NbAuSn2 (space group I4/mmm) / DFT-r2SCAN / formation energy: 0.06 eV per atom
Zr2B2N (space group P-6m2, hexagonal) / DFT-r2SCAN / modulus of rigidity (G): 188.3 GPa / elastic modulus: 452 GPa
LiCr5Si8O24 (space group P-1) / r2SCAN+U+rVV10 / largest atomic magnetic moment: 2.43 μB / magnetization: 0.00 T / ferromagnetic stabilization energy relative to the lowest competing magnetic order: -6 meV per magnetic atom
WOSe (space group P3m1, trigonal) / r2SCAN+rVV10 / formation energy: -1.14 eV per atom
InSi (space group Cmc2_1, orthorhombic) / DFT-r2SCAN / magnetization M: 0.00 μ_B/atom
RbBC7 (space group P-6m2), (0001) surface / r2SCAN+rVV10 (remark: may be polar) / specific surface energy: 0.60 J m⁻²
(001)-oriented Mn4Pt2Cu2N surface (space group P4/mmm, tetragonal) / DFT-r2SCAN / specific surface energy: 1.60 J m⁻²
AgCo2InTe6 (space group P2_1, monoclinic) / r2SCAN+rVV10 / formation energy: -0.21 eV per atom
Mn2B (space group Cmcm) / DFT-r2SCAN / largest atomic magnetic moment: 3.09 μB / magnetization: 0.00 T / absolute DOS spin polarization at E_F: 0.00 % / ferromagnetic stabilization energy relative to the lowest competing magnetic order: -193 meV per magnetic atom
ScIn3S6 (space group I41/amd) / r2SCAN+rVV10 / magnetization M: 0.00 μ_B/atom
Ca5GeP2 (space group Cmce, orthorhombic) / DFT-r2SCAN / ρ: 2.54 g cm⁻³ / E_hull (compound itself excluded from the hull): 62 meV atom⁻¹ / cohesive energy of the solid: 3.68 eV per atom
FeZrO4 (space group P2/c, monoclinic) / r2SCAN+U / magnetization M: 0.00 μ_B/atom
Ca4GeSi4O14·5H2O (space group P1, triclinic) / r2SCAN+rVV10 / ρ: 2.98 g cm⁻³ / E_hull (compound itself excluded from the hull): 50 meV atom⁻¹ / cohesive energy of the solid: 5.16 eV per atom
(101)-oriented Ag2CuAsS4 surface (space group I-42m, tetragonal) / r2SCAN+rVV10 / specific surface energy: 0.45 J m⁻²
Ir4Ge3 (space group Pnma) / DFT-r2SCAN / cell volume per atom: 15.7 Å^3/atom
CuZnGaS3 (space group I2_12_12_1, orthorhombic) / DFT-r2SCAN / formation energy: -0.80 eV per atom
Hf3TaFe8 (space group P3m1) / DFT-r2SCAN / formation energy: -0.20 eV per atom
ilmenite-type NiMnO3 / DFT-r2SCAN / modulus of rigidity (G): 112 GPa / elastic modulus: 287 GPa
MnGa2Si3 (space group C2/m, monoclinic) / DFT-r2SCAN / formation energy: -0.05 eV per atom
B24C3O2 (space group Cm, monoclinic) / DFT-HSE06 / calculated smallest direct gap: 3.42 eV
Cu5Si2 (space group C2/m, monoclinic) / DFT-r2SCAN / cell volume per atom: 12.0 Å^3/atom
Nb2N3 (space group Immm, orthorhombic), spin-paired calculation / DFT-r2SCAN / cell volume per atom: 12.1 Å^3/atom
Bi2S3 (space group P21/m) / r2SCAN+rVV10 / ρ: 6.26 g cm⁻³ / cohesive energy of the solid: 3.29 eV per atom [lab value: Bi2S3 (Pnma): cohesive energy = 1393.7 kJ/mol (298.15 K, enthalpy of atomisation at 298 K); Bi2S3 (bismuthinite, Pnma): density = 6.78 g/cm³]
Pt2ZrSe4 (space group P2_1/m, monoclinic) / r2SCAN+rVV10 / magnetization M: 0.00 μ_B/atom
Cs5BaMg6Mn6Bi12 (space group Pmm2, orthorhombic) / DFT-r2SCAN / formation energy: -0.42 eV per atom
Na6Mn3Si2O10 (space group P1) / r2SCAN+U / ρ: 2.98 g cm⁻³ / E_hull (compound itself excluded from the hull): 75 meV atom⁻¹
Ta2Se5 (space group P2_1/m, monoclinic) / r2SCAN+rVV10 / cell volume per atom: 22.5 Å^3/atom
Ge2ON2 (space group C2/m, monoclinic) / r2SCANh / calculated E_g: 2.30 eV
RhTaMoO7 (space group Cc, monoclinic) / r2SCAN+rVV10 / magnetization M: 0.00 μ_B/atom
Y4B3 (space group Pmma) / DFT-r2SCAN / formation energy: -0.38 eV per atom
Mn3Se2S (space group Cc) / r2SCAN+rVV10 / calculated smallest direct gap: 2.17 eV
YNiNbO5 (space group Pc, monoclinic) / r2SCAN+U (remark: the magnetic order is undecided) / largest atomic magnetic moment: 1.65 μB / magnetization: 0.24 T / ferromagnetic stabilization energy relative to the lowest competing magnetic order: 0.0 meV per magnetic atom